DFT results

GGA-PBEsol run on alpha-cristobalite SiO2 (101) surface carrying 4.9 × 10¹⁴ single silanols/cm², band of the Hf-N stretch of NH bonded to Hf and N (mixed with the skeletal bend at NH bonded to Hf and N; one mode per cell) at the reacting site after the step O-HfCl3* + N2H4 → O-HfCl2(NHNH2)* + HCl (earlier: HfCl4 binds at O-H and loses Cl as HCl), supercell cross-section 1.6 nm² (remark: the product may have lower forms) finished: average length of the stretching bonds = 2.078 angstrom